Computed values

Task: estimate the r2SCAN result for Mg17Al11Sn [Cm].
Answer: Al 3p PDOS per atom integrated over occupied states 3.0, DOS-weighted average of E − E_F over occupied Al 3p states -3.26 eV, Sn 5s PDOS per atom integrated over occupied states 1.6, DOS-weighted average of E − E_F over occupied Sn 5s states -7.78 eV, Sn 5p PDOS per atom integrated over occupied states 3.6 and DOS-weighted average of E − E_F over occupied Sn 5p states -3.53 eV

Task: estimate the r2SCAN result for Zr3Ni2In3 [P-62m].
Answer: 4d-projected local density of states at the Fermi level per eV per zirconium atom 0.98, 3d-projected local density of states at the Fermi level per eV per nickel atom 0.57, 5s-projected local density of states at the Fermi level per eV per indium atom 0.027 and 5p-projected local density of states at the Fermi level per eV per indium atom 0.21

Q: What does r2SCAN give for ordered Rb0.5Li0.5AcO2 [Cmcm, No. 63]?
A: The E(VB) − E(VB−1) is 0.00 eV.

Q: What does r2SCAN give for AcBeThN3 [P2_1/m, No. 11]?
A: The main component V_zz of the EFG tensor at Th is -55.5 ×10²¹ V/m², the thorium electric field gradient (EFG) asymmetry parameter is 0.81, the absolute value of the nuclear quadrupole coupling constant of thorium is 4171 MHz and the max. NQR freq. (Th) is 1138 MHz.

Task: estimate the r2SCAN result for Pt5Ga3 [Pbam].
Answer: calculated electronic band gap 0.00 eV

Task: estimate the r2SCAN result for Sc2Mo4Si5 [Ibam].
Answer: average atomic basin volume of scandium from Bader analysis 10.4 Å^3, average atomic basin volume of molybdenum from Bader analysis 16.0 Å^3 and average atomic basin volume of silicon from Bader analysis 16.4 Å^3

Q: What does r2SCAN give for TaFeRhGa [F-43m, No. 216]?
A: The volume per atom is 14.1 A^3/atom.

Task: estimate the r2SCAN result for Na3Sc2AlSe6 [C2/m, No. 12].
Answer: main component V_zz of the EFG tensor at Sc 0.36 ×10²¹ V/m², scandium electric field gradient (EFG) asymmetry parameter 0.09, absolute value of the nuclear quadrupole coupling constant of scandium 1.89 MHz, max. NQR freq. (Sc) 0.405 MHz, main component V_zz of the EFG tensor at Al -0.26 ×10²¹ V/m² and aluminum electric field gradient (EFG) asymmetry parameter 0.26

Q: What does r2SCAN+rVV10 give for Cs2HgU3S8 [Cm, No. 8]?
A: The saturation magnetisation μ_0M_s is 0.10 T and the spin polarization P at the Fermi energy is 100 %.

Q: What does r2SCAN give for Na3Ce2CrS6 [C2/m, No. 12]?
A: The main component V_zz of the EFG tensor at Cr is -0.92 ×10²¹ V/m², the chromium electric field gradient (EFG) asymmetry parameter is 0.42, the absolute value of the nuclear quadrupole coupling constant of chromium is 3.33 MHz and the max. NQR freq. (Cr) is 1.71 MHz.

Q: What does r2SCAN+U shifted to the HSE06 gap give for CsRa2Ni2F9 [R3m]?
A: The photon energy at which the direct absorption coefficient reaches 1 μm⁻¹ is 6.41 eV, the calculated onset energy in excess of the band gap E_g is 0.04 eV, the photon energy at which the direct absorption coefficient reaches 10 μm⁻¹ is 6.70 eV, the linear absorption coefficient (direct transitions, 589 nm) is 0.00 per μm and the ideal solar cell efficiency for a 0.5 μm thick absorber with direct absorption only is 0.0 %.

Q: What does r2SCAN give for Ba4SnSb [I4_1/amd, No. 141]?
A: The total magnetic moment per atom is 0.16 μB per atom.

Task: estimate the r2SCAN+rVV10 result for CeIClF [R3m].
Answer: total magnetic moment per atom 0.00 μB per atom

Task: estimate the r2SCAN+rVV10 result for MgAsSe3 [R-3].
Answer: ΔH_f -0.61 eV per atom

Q: What does r2SCAN give for Fe8Co2Ga [C2/m, No. 12]?
A: The 3d-projected local density of states at the Fermi level per eV per iron atom is 0.42, the 3d-projected local density of states at the Fermi level per eV per cobalt atom is 0.27, the 4s-projected local density of states at the Fermi level per eV per gallium atom is 0.054 and the 4p-projected local density of states at the Fermi level per eV per gallium atom is 0.21.

Task: estimate the r2SCAN result for La5Ru2Ge [I4/mcm, No. 140].
Answer: N(E_F) 0.93 per eV per atom

Q: What does r2SCAN give for Ca2Au7Sn2 [C2/m, No. 12]?
A: The Au 5d PDOS per atom integrated over occupied states is 9.7, the DOS-weighted average of E − E_F over occupied Au 5d states is -4.71 eV, the Sn 5s PDOS per atom integrated over occupied states is 1.7, the DOS-weighted average of E − E_F over occupied Sn 5s states is -7.25 eV, the Sn 5p PDOS per atom integrated over occupied states is 3.0 and the DOS-weighted average of E − E_F over occupied Sn 5p states is -3.37 eV.

Q: What does r2SCAN give for Ca2ZrF8 [I-42m, No. 121]?
A: The ΔH_f is -4.15 eV per atom.

Task: estimate the r2SCAN result for AmTaO2N [Ama2, No. 40].
Answer: Am spin moment magnitude (with SOC) 5.85 μ_B

Task: estimate the r2SCAN result for Yb2IrGe2 [C2/m, No. 12] (remark: metallic, and in good metals electrons carry most of the heat).
Answer: K/G 1.90, speed of longitudinal sound waves 3.65 km s⁻¹, transverse acoustic velocity 2.03 km s⁻¹, average speed of sound 2.26 km s⁻¹, Debye temperature θ_D 246 K and κ_ph,min 0.57 W/mK

Q: What does r2SCAN give for MgPd2Zn10 [Fmmm, No. 69]?
A: The hyperbolic spectral bandwidth Δ(ħω) is 0.00 eV and the mean ε2 over 800–2500 nm (interband only, no Drude term) is 72.

Task: estimate the r2SCAN result for Ta4CoC2 [Cmcm, No. 63].
Answer: elastic stiffness constant C44 116 GPa, elastic stiffness constant C55 159 GPa and elastic stiffness constant C66 183 GPa

Q: What does r2SCAN give for Mg3FePt12 [P4/mmm, No. 123]?
A: The total magnetic moment per atom is 0.00 μB per atom.

Q: What does r2SCAN+rVV10 give for KAgCdSe2 [Cmme, No. 67]?
A: The average atomic basin volume of potassium from Bader analysis is 23.1 Å^3, the average atomic basin volume of silver from Bader analysis is 24.1 Å^3, the average atomic basin volume of cadmium from Bader analysis is 19.3 Å^3 and the average atomic basin volume of selenium from Bader analysis is 35.2 Å^3.